First-principles data

## triclinic Hf$_2$Cl$_4$I$_3$Br (P1)
HSE06+D3 results
frequency of the highest optical mode at Γ in the computed cell: 295.8 cm⁻¹
alloy formation enthalpy from the P2/c parent compounds HfCl$_2$Br$_2$ and HfCl$_2$I$_2$: 1.092 meV/atom

## rhombohedral KInI$_2$ (R3m)
HSE06 hybrid DFT results
frequency of the highest optical mode at Γ in the computed cell: 107.2 cm⁻¹

## orthorhombic CaPd$_2$AsP$_3$ (Imm2)
r2SCAN meta-GGA results
frequency of the highest optical mode at Γ in the computed cell: 501.8 cm⁻¹

## monoclinic Ag$_2$ZnGeSe$_2$S$_2$ (C2)
DFT-LDA results
frequency of the highest optical mode at Γ in the computed cell: 356.7 cm⁻¹